CsNaAsCl6 in No. 149; r²SCAN+rVV10; magnetization M: 0.00 μB/atom
Eu3Ga2 in No. 15; r²SCAN; magnetization M: 0.00 μB/atom
Gd2YPt2CuIn3 in No. 38; r²SCAN; magnetization M: 0.00 μB/atom
LiCrH4 in No. 141; r²SCAN; magnetization M: 0.49 μB/atom
SrCoSeO6 in No. 5; r²SCAN+U; magnetization M: 0.11 μB/atom
Sr3LaMg4 in No. 123; r²SCAN; magnetization M: 0.05 μB/atom
HfMn6GaGe5 in No. 183; r²SCAN; magnetization M: 0.00 μB/atom
Cu3O2F2 in No. 14; r²SCAN+U; magnetization M: 0.00 μB/atom
Ta2VRu3 in No. 51; r²SCAN; magnetization M: 0.02 μB/atom
PaPuO4 in No. 166; r²SCAN+U; magnetization M: 0.00 μB/atom
CaAg2MnBr6 in No. 148; r²SCAN+U+rVV10; magnetization M: 0.00 μB/atom
CaNbRu in No. 129; r²SCAN; magnetization M: 0.13 μB/atom
MnAu8Ga2 in C2/m; r²SCAN; magnetization M: 0.00 μB/atom
Rb3InNp2S6 in C2/m; r²SCAN+rVV10; magnetization M: 0.67 μB/atom
RbNpS2 in No. 194; r²SCAN+rVV10; magnetization M: 1.00 μB/atom
Cs3Ag2UBr9 in No. 164; r²SCAN+U; magnetization M: 0.00 μB/atom